formula	symmetry	case	theory	mean distance to the nearest neighbour [Å]	distance between the film's outermost nuclei [Å]	shortest distance between two atoms [Å]
(101̄0)-oriented NbV₅ surface	P3̄m1, trigonal	slab thickness = 14.8 Å	r2SCAN	2.484	13.37	2.223